{"compound": "monoclinic Cs3ErF6", "space_group": "C2/m", "method": "r2SCAN", "energy of formation [eV/atom]": -3.59}
{"compound": "cubic Ti3InB", "space_group": "Pm-3m", "method": "r2SCAN", "colour CIELAB (L*)": 80, "colour CIELAB (a*)": -5, "colour CIELAB (b*)": 3, "colour CIELAB (C*)": 5}
{"compound": "orthorhombic KBaPSe4", "space_group": "Pnma", "method": "r2SCAN+rVV10", "energy of formation [eV/atom]": -1.21}
{"compound": "rhombohedral MgMn3O7", "space_group": "R-3", "method": "r2SCAN+U", "elastic constant (C15) [GPa]": -0.1}
{"compound": "monoclinic Ag3SbCl2F6", "space_group": "C2/m", "method": "r2SCAN", "energy above hull [meV/atom]": 11, "cohesive energy [eV/atom]": 3.27, "density [g/cm³]": 4.76, "formation energy with spin-orbit coupling [eV/atom]": -1.680}
{"compound": "Al2RhBr8", "space_group": "C2/m", "method": "r2SCAN+rVV10", "electron density of states mass [m_e]": 8.2, "effective density of conduction states at 300 K [per cm³]": 5.9e+20, "distance to the next conduction band of its spin [eV]": 0.35, "hole density of states mass [m_e]": 17, "effective density of valence states at 300 K [per cm³]": 1.7e+21, "distance to the next valence band of its spin [eV]": 0.33}
{"compound": "C14H14O2S", "space_group": "Pc", "method": "r2SCAN+rVV10", "nearest neighbours (C–H) [Å]": 1.08, "nearest neighbours (C–C) [Å]": 1.39, "nearest neighbours (O–S) [Å]": 1.45}
{"compound": "BaZnP2O7", "space_group": "P-1", "method": "r2SCAN", "mean Bader charge (Ba) [e]": 1.71, "mean Bader charge (Zn) [e]": 1.43, "mean Bader charge (P) [e]": 3.87, "mean Bader charge (O) [e]": -1.55}